According to an independent-particle absorption spectrum (r²SCAN, shifted to HSE06's gap), B4P4N4Se3 (space group C2/m, No. 12) has a birefringence at 589 nm of 0.099, a refractive index at 589 nm of 2.19 and a calculated height of the onset of absorption above the band gap of 0.27 eV.

At the an independent-particle absorption spectrum (r²SCAN+rVV10, shifted to HSE06's gap) level, Tc4O11F6 (space group P-1, No. 2) shows a birefringence at 589 nm of 0.433, a refractive index at 589 nm of 2.41 and a calculated height of the onset of absorption above the band gap of 0.04 eV.

According to an independent-particle absorption spectrum (r²SCAN+rVV10, shifted to HSE06's gap), tin(II) telluride (space group Cmc21, No. 36) has a birefringence at 589 nm of 1.929, a refractive index at 589 nm of 6.00 and a calculated height of the onset of absorption above the band gap of 0.52 eV. As measured, SnTe (rock salt, Fm-3m) has a refractive index of 6.5 (300 K).

According to an independent-particle absorption spectrum (r²SCAN, shifted to HSE06's gap), AgMgF5 (space group P21/m, No. 11) has a birefringence at 589 nm of 0.467, a refractive index at 589 nm of 1.71 and a calculated height of the onset of absorption above the band gap of 0.06 eV.

At the an independent-particle absorption spectrum (r²SCAN, shifted to HSE06's gap) level, niobium(V) oxide (space group P41212, No. 92) shows a birefringence at 589 nm of 0.071, a refractive index at 589 nm of 2.23 and a calculated height of the onset of absorption above the band gap of 0.99 eV. When Nb2O5 (B, C2/c) is measured, the refractive index is 2.64 (at 632.8 nm).

At the an independent-particle absorption spectrum (r²SCAN+rVV10, shifted to HSE06's gap) level, Rb4ZnO3 (space group P-1, No. 2) shows a birefringence at 589 nm of 0.085, a refractive index at 589 nm of 1.81 and a calculated height of the onset of absorption above the band gap of 0.09 eV.

At the an independent-particle absorption spectrum (r²SCAN, shifted to HSE06's gap) level, In2(BF4)F (space group Pnnm, No. 58) shows a birefringence at 589 nm of 0.131, a refractive index at 589 nm of 1.90 and a calculated height of the onset of absorption above the band gap of 0.11 eV.

According to an independent-particle absorption spectrum (r²SCAN+rVV10, shifted to HSE06's gap), Rb2Zn2AsP (space group P-6m2, No. 187) has a birefringence at 589 nm of 1.115, a refractive index at 589 nm of 3.11 and a calculated height of the onset of absorption above the band gap of 0.06 eV.

According to an independent-particle absorption spectrum (r²SCAN+rVV10, shifted to HSE06's gap), LaTeF (space group P63/mmc, No. 194) has a birefringence at 589 nm of 0.302, a refractive index at 589 nm of 2.92 and a calculated height of the onset of absorption above the band gap of 0.08 eV.

According to an independent-particle absorption spectrum (r²SCAN+rVV10, shifted to HSE06's gap), α-thorium tetrachloride has a birefringence at 589 nm of 0.058, a refractive index at 589 nm of 1.96 and a calculated height of the onset of absorption above the band gap of 0.12 eV.

At the an independent-particle absorption spectrum (r²SCAN+rVV10, shifted to HSE06's gap) level, Rb4Hg3Sn3F18 (space group C2/m, No. 12) shows a birefringence at 589 nm of 0.435, a refractive index at 589 nm of 1.78 and a calculated height of the onset of absorption above the band gap of 0.03 eV.

According to an independent-particle absorption spectrum (r²SCAN, shifted to HSE06's gap), K2CdO2 (space group Pbcn) has a birefringence at 589 nm of 0.130, a refractive index at 589 nm of 1.89 and a calculated height of the onset of absorption above the band gap of 0.11 eV.